{"formula": "amorphous Ga2O3", "case": "O atom (bonded to 3 Ga; 2.59 Å from the defect) at an O vacancy holding two H (charge +2; as one H on metal and a hydroxyl; the missing O was bonded to 3 Ga; nearest metals Ga at 1.9 Å, Ga at 2.3 Å, Ga at 2.5 Å, Ga at 2.7 Å and Ga at 2.9 Å)", "xc": "HSE06 on r²SCAN geometries", "remark": "such values missed their lab check; a learned potential made the glass", "C_Q (e²qQ/h) of ¹⁷O [MHz]": 4.98}
{"formula": "third transition state in the aqueous cleavage of the Ge-Ge bond of GeH(GeH3)(OH)-GeH3 (a cluster model of germanium) by F⁻ with NH4⁺", "case": "3 further explicit waters, etchant at 1 mol/L, its parts already together, direct path with no adduct; at this point: H transfer", "xc": "B3LYP-D4/C-PCM", "Ge–Ge_LG distance (LG: leaving group) [Å]": 4.193, "magnitude of the imaginary wavenumber [cm⁻¹]": 1314}
{"formula": "layered-hexagonal AlN (constrained flat) with O at a 6.25% anion-site fraction and cation vacancies at a 2.08% cation-site fraction for charge balance", "case": "clamped to the wurtzite phase's (0001) plane at +1% biaxial strain, Al47N45O3 cell", "xc": "r²SCAN+rVV10", "cell volume normalised by the number of cation sites [Å^3]": 18.41, "axial ratio c/a": 1.380, "mean in-plane stress (tensile positive) [GPa]": -26.5}
{"formula": "Pd in place of one Ir atom 3.5 Å below the Si-terminated IrSi(011) surface", "case": "axes b < a < c", "xc": "BEEF-vdW on rescaled rev-vdW-DF2 geometries", "remark": "the same calculation in rev-vdW-DF2 missed its lab check on pure metals", "ΔE_sub (Pd from Pd(s), Ir to Ir(s)) [eV]": 0.04}
{"formula": "low-cristobalite SiO₂(101) (single-silanol coverage: 4.9 nm⁻²)", "case": "band of the symmetric Si-C stretch of CH3 bonded to Si (mixed with the symmetric Si-O stretch of O bonded to two Si; one mode per cell) at the reacting site before the step O-SiMe3* + SiH(NMe2)3 → O-SiH(NMe2)2* + SiMe3(NMe2) (earlier: SiMe3(NMe2) binds at O-H and loses NMe2 as HNMe2), computational cell 1.6 nm² in area", "xc": "PBEsol", "remark": "not checked against measurements; less sure, as it couples to atoms that were held", "IR band intensity per simulation cell (electric field along the surface normal) [km/mol]": 5.6}
{"formula": "Ge(100)-(2×1), with one H on each dimer atom", "case": "etch step F2(g) → 2 F (together on a further Ge), with the surface's Ge-Ge parted (the first reaction of F2 near the Ge-Ge dimer bond of (*Ge)2(*GeH)GeF), 1.28 nm² cell", "xc": "r²SCAN+rVV10", "remark": "not checked against measurements", "ΔE (separated reactants → product) [eV]": -4.22}
{"formula": "amorphous GaZnO_x (Ga/Zn = 2/1)", "case": "Zn atom (bonded to 4 O; 3.70 Å from the defect) at interstitial H (charge +1; as a hydroxyl; nearest metals Zn at 2.4 Å, Ga at 2.4 Å, Ga at 2.6 Å, Zn at 2.6 Å and Ga at 2.8 Å)", "xc": "HSE06 on r²SCAN geometries", "remark": "such values missed their lab check; a learned potential made the glass; includes a lasting rearrangement of the glass; the sign means little, as η is near 1", "zinc-67 quadrupolar coupling C_Q [MHz]": 22.9}
{"formula": "(0001) surface of β-Si₃N₄ covered with NH₂ (6.0 nm⁻²) and NH (6.0 nm⁻²)", "case": "reaction N-Ta(NtBu)(NEt2)2* + N2H4 → N-Ta(NtBu)(NEt2)(NHNH2)* + HNEt2 (co-reactant's ligand exchange; following N-H* + Ta(NtBu)(NEt2)3 → N-Ta(NtBu)(NEt2)2* + HNEt2; the grafted Ta is bonded to one NH of the surface), simulation box cross-sectional area: 1.50 nm2", "xc": "transition-state theory on RPBE//r²SCAN+rVV10", "remark": "r2SCAN+rVV10 missed its lab check on barriers; a higher saddle may lie on the way", "log10 of the barrier-crossing rate in s⁻¹ per vacant site from the gas phase at 100 °C and 1 Torr": -18.9, "log10 of the barrier-crossing rate in s⁻¹ per vacant site from the gas phase at 200 °C and 1 Torr": -14.7, "log10 of the barrier-crossing rate in s⁻¹ per vacant site from the gas phase at 300 °C and 1 Torr": -12.0, "log10 of the barrier-crossing rate in s⁻¹ per vacant site from the gas phase at 400 °C and 1 Torr": -10.0}
{"formula": "Al₇BN₈", "sg": "Cm, #8", "case": "tungsten replacing boron, chemically ordered alloy", "xc": "HSE06", "d_NN(W–N) at q = 0 [Å]": 2.05, "magnitude of the W displacement from its lattice site for defect charge 0 [Å]": 0.28, "d_NN(W–N) at q = -1 [Å]": 2.14, "magnitude of the W displacement from its lattice site for defect charge -1 [Å]": 0.29, "d_NN(W–N) at q = -3 [Å]": 2.14, "magnitude of the W displacement from its lattice site for defect charge -3 [Å]": 0.27}
{"formula": "bare monoclinic ZrO2(-111)", "case": "surface Zr atom (bonded to 6 O, and to Br of the adsorbate; 1.3 Å below the adsorbate-free surface's top heavy atom; one of 3 alike) beside reacted SiBr4 (split into Br3Si (on O and Zr) and Br (on Zr)), coverage 0.75 per nm²", "xc": "HSE06 ΔSCF on r²SCAN+rVV10 geometries", "remark": "its lab check passed, but had no case like this; its calibration, in a metal, may not carry over; other products may be lower; less sure for a transition metal in a compound", "Zr 3d5/2 core-level binding energy (CLBE, from the surface's pre-adsorption vacuum level, aligned to one measured peak) [eV]": 186.73}
{"formula": "Sr/Nb co-substituted Pca2₁ ZrO₂ (Sr on 6.25% of cation sites, Nb on 12.5% of cation sites)", "case": "σ = 0, Zr₂₆Nb₄Sr₂O₆₄ SQS (one configuration), homogeneous P reversal through P4_2/nmc", "xc": "LDA", "remark": "the same calculation in r2SCAN+rVV10 missed its lab check; the tetragonal structure is distorted; real films switch at far lower fields", "intrinsic coercive field from the maximum slope of the switching path, forward [MV/cm]": 6.4, "intrinsic switching field from the maximum slope of the energy path, backward [MV/cm]": 10.2}
{"formula": "Zn2SnO4 (P4122) with Ga on 3.12% of the Zn sites (7.7×10²⁰ cm⁻³)", "case": "periodic array of neutral dopants, site beside 6 O, at the undoped r2SCAN lattice, site symmetry 2, no spin-orbit coupling", "xc": "TASK on r²SCAN geometries", "remark": "the same calculation in HSE06 missed its lab check; another form is close in energy, and other methods may prefer it", "Burstein–Moss shift ΔE_BM (undoped host, rigid bands, same electron concentration) [eV]": 0.881, "electron effective mass from the plasma frequency (undoped host, rigid bands, same n) [m_e]": 0.416, "unscreened plasma energy E_p for an equal density of conduction electrons in the frozen band structure of the undoped crystal [eV]": 1.60}
{"formula": "amorphous InZnO_x (In/Zn = 1/1)", "case": "Zn atom (neighbours O at 1.86, 1.94 and 1.95 Å; nearest metal In at 2.90 Å; 2.14 Å from the defect) at an O vacancy with one H 2.7 Å away (charge 0; as H on metal; the missing O was bonded to 2 In and 1 Zn; the metals nearest to the vacant site are In at 1.7 Å, Zn at 2.1 Å, In at 2.2 Å, In at 3.1 Å and Zn at 3.7 Å)", "xc": "r2SCAN", "remark": "a learned potential made the glass; this form is never the stable one in HSE06", "s-projected atomic spin population (PAW sphere) [electrons]": 0.004, "p contribution to the atom's net spin in its projector augmented-wave (PAW) sphere [electrons]": 0.014, "l = 2 spin population in the atom's PAW augmentation sphere [electrons]": 0.017}
{"formula": "diffusion of the interstitial F along the (112)[1-10] symmetric tilt grain boundary in θ-CuAl2", "xc": "PBEsol", "remark": "not checked against measurements", "migration energy barrier in the [1-10] direction [eV]": 1.39, "migration energy barrier in the [11-1] direction [eV]": 1.38, "minimum migration barrier over directions, relative to the bulk value [eV]": 1.14, "migration barrier in the easiest direction minus the bulk's, plus the segregation energy [eV]": 0.88}
{"formula": "oxygen vacancy near the a-La₂O₃/a-SiO₂ interface", "case": "z = 3.3 Å into a-SiO₂ (z = 0 at interface 2), bonding neighbors: 2 Si", "xc": "r2SCAN", "remark": "one site in one model; a metastable level in HSE06; the same calculation in HSE06 missed its lab check", "defect level (+1/0) above E_V of a-La₂O₃ [eV]": 0.02}
{"formula": "product complex for the gas-phase protonolysis reaction Hf(CH₃O)₃F + HF → Hf(CH₃O)₂F₂ + CH₃OH", "case": "multiplicity = 1", "xc": "ωB97M-V//ωB97X-D3(BJ)", "remark": "not checked against measurements", "enthalpy relative to the separated reactants at 298 K [kJ/mol]": -111.8}